First-principles data

Ag1 Mo1 (Cmmm), strained +1.5% in shear between [010] and [100] by GGA-PBEsol → lowest optical phonon frequency at Γ (imaginary shown as negative) 71.67 cm⁻¹
H1 Na1 S1 (P21/m) by LDA → lowest optical phonon frequency at Γ (imaginary shown as negative) 80.21 cm⁻¹
Al1 Cu3 In1 O6 (R3m) by SevenNet-l3i5 (machine-learned potential) → lowest optical phonon frequency at Γ (imaginary shown as negative) 25.69 cm⁻¹
Cd1 Co4 O5 (I-4m2) by PET-OMat-S (machine-learned potential) → lowest optical phonon frequency at Γ (imaginary shown as negative) 59.45 cm⁻¹
NaN3 (C2/m), at 3 GPa by GGA-PBEsol → lowest optical phonon frequency at Γ (imaginary shown as negative) 159.0 cm⁻¹, ε∞ (isotropic average) 2.577, static refractive index n(0) averaged over directions 1.605; vs lab value: NaN3 (R-3m) at ambient pressure: electronic permittivity = 2.2, refractive index = 1.52 (along c)
SC16 GaAs (Pa-3), at 4 GPa by revPBE (remark: doubtful) → lowest optical phonon frequency at Γ (imaginary shown as negative) 63.29 cm⁻¹
YInN2 (P3m1) by LDA → lowest optical phonon frequency at Γ (imaginary shown as negative) 107.4 cm⁻¹
K1 O3 Ta1 (Pm-3m) by GGA-PBE → lowest optical phonon frequency at Γ (imaginary shown as negative) -84.53 cm⁻¹
Ge1 O3 Sn1 (R32) by GGA-PBE → lowest optical phonon frequency at Γ (imaginary shown as negative) -78.78 cm⁻¹
Al1 As8 Ga4 In3 (Pm) by PET-OMat-S (machine-learned potential) → lowest optical phonon frequency at Γ (imaginary shown as negative) 36.99 cm⁻¹
Ag2 I3 Rb1 (Cmcm) by GGA-PBEsol → lowest optical phonon frequency at Γ (imaginary shown as negative) 18.87 cm⁻¹
Ge3 S2 Se1 (P-3m1) by r²SCAN → lowest optical phonon frequency at Γ (imaginary shown as negative) -137.3 cm⁻¹